DFT results

compound  symmetry  functional  formation energy [eV per atom]
Pb5SSe4  Immm  HSE  -0.6